Calculated properties

r2SCAN gives Ti8GeSi7 (space group P-1) a work of adhesion to Ni(001) by r2SCAN of 3.92 J/m², an energy of the interface with Ni(001) by r2SCAN of 0.51 J/m² and a wetting ratio with Ni(001) by r2SCAN of 0.76.